{"compound": "ZrTiIr", "space_group": "Imma", "system": "(101) surface", "method": "DFT (r2SCAN)", "work function [eV]": 2.98}
{"compound": "CrB-type HfAl(0 1 1) slab", "space_group": "Cmcm, orthorhombic", "method": "DFT (r2SCAN)", "surface energy [J/m2]": 2.04}